Simulation summary

1. orthorhombic barium palladium oxide Ba2PdO3 [Immm]: r²SCAN+rVV10 modulus of rigidity 49 GPa, Young's modulus E 126 GPa
2. trigonal barium strontium niobium oxide Ba3SrNb2O9 [P321]: r2SCAN meta-GGA modulus of rigidity 30 GPa, Young's modulus E 81 GPa
3. tetragonal potassium zinc arsenide KZn4As3 [P4/mmm]: r2SCAN meta-GGA modulus of rigidity 18 GPa, Young's modulus E 47 GPa
4. hexagonal potassium zinc phosphide KZnP [P63/mmc]: r²SCAN+rVV10 modulus of rigidity 32 GPa, Young's modulus E 77 GPa
5. GaAlO3 [R-3]: r2SCAN meta-GGA modulus of rigidity 127 GPa, Young's modulus E 325 GPa
6. Cu2GaSe2I [P-4m2]: r²SCAN+rVV10 modulus of rigidity 25 GPa, Young's modulus E 65 GPa
7. rhombohedral lead copper iodide PbCuI3 [R-3]: r²SCAN+rVV10 modulus of rigidity 7 GPa, Young's modulus E 19 GPa
8. hexagonal cesium nickel chloride CsNiCl3 [P63/mmc]: r²SCAN+U modulus of rigidity 9.9 GPa, Young's modulus E 25 GPa
9. hexagonal intermetallic HfMo2 [P63/mmc]: r2SCAN meta-GGA modulus of rigidity 67 GPa, Young's modulus E 181 GPa
10. hexagonal intermetallic LiTc [P-6m2], treated as non-magnetic: r2SCAN meta-GGA modulus of rigidity 23 GPa, Young's modulus E 64 GPa
11. trigonal cesium lanthanum vanadium oxide Cs3LaV2O8 [P-3m1]: r²SCAN+rVV10 modulus of rigidity 19 GPa, Young's modulus E 51 GPa
12. tetragonal intermetallic TiMo2Sn [P42/mmc]: r2SCAN meta-GGA modulus of rigidity 87 GPa, Young's modulus E 226 GPa
13. hexagonal intermetallic Ir3Pt2Cu3 [P-6m2]: r2SCAN meta-GGA modulus of rigidity 108 GPa, Young's modulus E 285 GPa
14. BaCaSi2O6 [P4/mmm]: r2SCAN meta-GGA modulus of rigidity 142 GPa, Young's modulus E 351 GPa
15. LiCuBe5 [P-6m2]: r2SCAN meta-GGA modulus of rigidity 112.4 GPa, Young's modulus E 249 GPa
16. BaNiC2 [I-4m2]: r²SCAN+rVV10 modulus of rigidity 21 GPa, Young's modulus E 58 GPa
17. orthorhombic potassium tin arsenide K2SnAs2 [Ibam]: r²SCAN+rVV10 modulus of rigidity 8 GPa, Young's modulus E 22 GPa
18. ilmenite SnMgO3: r2SCAN meta-GGA modulus of rigidity 85 GPa, Young's modulus E 216 GPa
19. hexagonal rhenium iron boride ReFe3B2 [P6/mmm]: DFT (PBE) modulus of rigidity 174 GPa, Young's modulus E 439 GPa
20. YPtSn [P-62m]: r2SCAN meta-GGA modulus of rigidity 60 GPa, Young's modulus E 153 GPa
21. Mg2Au4ZnPb [P63/mmc]: r2SCAN meta-GGA modulus of rigidity 15 GPa, Young's modulus E 41 GPa
22. tetragonal lutetium cobalt phosphide LuCo4P3 [P4/mmm]: r2SCAN meta-GGA modulus of rigidity 115 GPa, Young's modulus E 288 GPa
23. rock-salt TaC: r2SCAN meta-GGA modulus of rigidity 232 GPa, Young's modulus E 567 GPa [measured: shear modulus = 220 GPa (B1, 300 K), Young's modulus = 560 GPa]
24. ThCo2B6 [Immm]: r2SCAN meta-GGA modulus of rigidity 163.8 GPa, Young's modulus E 401 GPa